1. CsI11Nb6 in P6_322, no. 182: r2SCAN+rVV10 Cs 5p PDOS per atom integrated over occupied states 6.0, normalized first moment of the occupied Cs 5p projected density of states about the VBM -9.17 eV, Nb 4d PDOS per atom integrated over occupied states 4.2, normalized first moment of the occupied Nb 4d projected density of states about the VBM -1.66 eV, I 5p PDOS per atom integrated over occupied states 5.2, normalized first moment of the occupied I 5p projected density of states about the VBM -3.24 eV
2. Sb5Sc4Zr in Immm, no. 71: r2SCAN+rVV10 Sb 5p PDOS per atom integrated over occupied states 3.9, occupied Sb 5p band centre relative to EF -2.92 eV
3. C6H10ClN3 in C2/c, no. 15: r2SCAN+rVV10 C 2p PDOS per atom integrated over occupied states 2.6, normalized first moment of the occupied C 2p projected density of states about the VBM -4.93 eV, H 1s PDOS per atom integrated over occupied states 0.6, normalized first moment of the occupied H 1s projected density of states about the VBM -5.44 eV, N 2p PDOS per atom integrated over occupied states 3.8, normalized first moment of the occupied N 2p projected density of states about the VBM -4.99 eV
4. Ag2Ca8Rh in C2/m, no. 12: r²SCAN Rh 4d PDOS per atom integrated over occupied states 9.1, occupied Rh 4d band centre relative to EF -1.84 eV, Ag 4d PDOS per atom integrated over occupied states 9.9, occupied Ag 4d band centre relative to EF -4.94 eV
5. B2Hf2Ru5Ta in P4/mbm, no. 127: r²SCAN B 2p PDOS per atom integrated over occupied states 2.4, occupied B 2p band centre relative to EF -4.07 eV
6. Pd2SbSnSr in P4/nmm, no. 129: r²SCAN Pd 4d PDOS per atom integrated over occupied states 9.4, occupied Pd 4d band centre relative to EF -3.28 eV, Sn 5s PDOS per atom integrated over occupied states 1.5, occupied Sn 5s band centre relative to EF -7.52 eV, Sn 5p PDOS per atom integrated over occupied states 2.9, occupied Sn 5p band centre relative to EF -2.90 eV
7. As4Ca3Pt2Zn2 in P-3m1, no. 164: r²SCAN As 4p PDOS per atom integrated over occupied states 4.5, occupied As 4p band centre relative to EF -2.91 eV
8. La2SnBi in Cmcm: r2SCAN+rVV10 La 5d PDOS per atom integrated over occupied states 2.1, La 4f PDOS per atom integrated over occupied states 0.1, occupied La 4f band centre relative to EF -1.45 eV, Sn 5s PDOS per atom integrated over occupied states 1.4, occupied Sn 5s band centre relative to EF -7.13 eV, Sn 5p PDOS per atom integrated over occupied states 2.8
9. 18H-carborundum: r²SCAN Si 3p PDOS per atom integrated over occupied states 2.0, C 2p PDOS per atom integrated over occupied states 3.8, normalized first moment of the occupied C 2p projected density of states about the VBM -3.69 eV
10. Lu4Al2O9 in P21/c: r²SCAN Lu 5d PDOS per atom integrated over occupied states 1.2, normalized first moment of the occupied Lu 5d projected density of states about the VBM -2.48 eV, Lu 4f PDOS per atom integrated over occupied states 14, normalized first moment of the occupied Lu 4f projected density of states about the VBM -1.52 eV, Al 3p PDOS per atom integrated over occupied states 0.7, normalized first moment of the occupied Al 3p projected density of states about the VBM -3.13 eV
11. KHg2AlSe4 in I222: r2SCAN+rVV10 K 3p PDOS per atom integrated over occupied states 6.0, normalized first moment of the occupied K 3p projected density of states about the VBM -12.94 eV, Hg 5d PDOS per atom integrated over occupied states 9.9, normalized first moment of the occupied Hg 5d projected density of states about the VBM -6.52 eV, Al 3p PDOS per atom integrated over occupied states 1.7, Se 4p PDOS per atom integrated over occupied states 4.8
12. La13Gd3O24 in P1: r²SCAN Gd 4f PDOS per atom integrated over occupied states 7.1, normalized first moment of the occupied Gd 4f projected density of states about the VBM -1.98 eV, O 2p PDOS per atom integrated over occupied states 4.8, normalized first moment of the occupied O 2p projected density of states about the VBM -1.16 eV
13. Fe2O12Se4Zn in Pc, no. 7: r2SCAN+U Zn 3d PDOS per atom integrated over occupied states 9.9, normalized first moment of the occupied Zn 3d projected density of states about the VBM -4.62 eV, Fe 3d PDOS per atom integrated over occupied states 5.6, normalized first moment of the occupied Fe 3d projected density of states about the VBM -5.83 eV, Se 4p PDOS per atom integrated over occupied states 2.1, normalized first moment of the occupied Se 4p projected density of states about the VBM -4.89 eV
14. AuBi4Rh3Sr2 in P-4m2, no. 115: r2SCAN+rVV10 Rh 4d PDOS per atom integrated over occupied states 8.6, occupied Rh 4d band centre relative to EF -2.05 eV, Au 5d PDOS per atom integrated over occupied states 9.7, occupied Au 5d band centre relative to EF -5.03 eV, Bi 6s PDOS per atom integrated over occupied states 1.8, occupied Bi 6s band centre relative to EF -11.43 eV
15. Zr2V6Sb9 in P4/nmm: r²SCAN Sb 5p PDOS per atom integrated over occupied states 3.5, occupied Sb 5p band centre relative to EF -3.31 eV
16. CoMg2Y in P-1, no. 2: r²SCAN Y 4d PDOS per atom integrated over occupied states 2.5, occupied Y 4d band centre relative to EF -1.74 eV, Co 3d PDOS per atom integrated over occupied states 8.0, occupied Co 3d band centre relative to EF -1.84 eV